Computed values

V$_{3}$Ir$_{5}$ (Amm2, #38) | r2SCAN meta-GGA | Drude plasma frequency 3.26 eV | Fermi velocity v$_{F}$ (rms) 3.27 ×10⁵ m/s | resistivity–mean free path product (ρλ) 16.6 ×10⁻¹⁶ Ω m² | smallest principal plasma frequency 2.78 eV | largest principal value of ω$_{p}$ 3.69 eV | ρ × λ (best axis) 12.5 ×10⁻¹⁶ Ω m²
K$_{3}$Zn$_{2}$F$_{8}$ (R$\bar{3}$m, #166) | r2SCAN meta-GGA | atomic volume 16.1 Å³/atom